Simulation summary

According to ωB97M-V//ωB97X-D3(BJ), gaseous CrOF3 (name: trifluorooxochromium) has an energy change of the cation on relaxation from the neutral geometry of -0.52 eV and a negative-ion energy change on relaxing from the neutral's geometry of -0.64 eV.

At the ωB97M-V//ωB97X-D3(BJ) level, gaseous Zr(MeCp)2(OMe) (name: methoxobis(methylcyclopentadienyl)zirconium) shows an energy change of the cation on relaxation from the neutral geometry of -0.11 eV.

According to ωB97M-V//ωB97X-D3(BJ), gaseous RuH (name: ruthenium monohydride) (remark: a ground state's spin is unsure; not a one-electron transition, so may not be a spectrum's first strong band) has an energy change of the cation on relaxation from the neutral geometry of -0.01 eV.

At the ωB97M-V//ωB97X-D3(BJ) level, gaseous BCl2(NSi2H6) (name: dichloro(disilylamino)borane) shows an energy change of the cation on relaxation from the neutral geometry of -0.65 eV.